According to HSE06, Ag_Ga in CuAu-type GaInAs2 (alloy with ordered site occupancies, energetically preferred defect structure taken separately for each charge) (remark: the spin is unsure; it may have changed its form; not checked against measurements) has a (0/-1) charge transition level relative to the valence band maximum, -1% strain from uniaxial stress along [100] (tetragonal cell) of 0.089 eV.